DFT results

When melilite-type Be$_{2}$Gd$_{2}$GeO$_{7}$ is calculated with r²SCAN, the mean spins with what they induce (Gd) is 7 μB.

We ran r²SCAN on BaNdFe2O5 (P4/mmm) and found that its mean spins with what they induce (Fe) is 4.27 μB.

We ran r²SCAN on FeCuLa$_{2}$O$_{6}$ (R$\bar{3}$, rhombohedral) and found that its mean spins with what they induce (Cu) is 1.27 μB and its mean spins with what they induce (Fe) is 4.26 μB.

We ran r²SCAN on FeOF (P2$_{1}$/c, monoclinic) and found that its mean spins with what they induce (Fe) is 4.66 μB.

We ran r2SCAN+U+rVV10 on cubic perovskite MnTlCl$_{3}$ and found that its mean spins with what they induce (Mn) is 5 μB.

We ran r2SCAN+rVV10 on OsNaRbCl₆ (C2, No. 5) and found that its mean spins with what they induce (Os) is 2 μB.

We ran r2SCAN+rVV10 on CrAgP$_{2}$Se$_{6}$ (C2, monoclinic) and found that its mean spins with what they induce (Cr) is 3 μB.

We ran r2SCAN+U on In$_{2}$MnZnF$_{6}$ (Fm$\bar{3}$m, cubic) and found that its mean spins with what they induce (Mn) is 5 μB.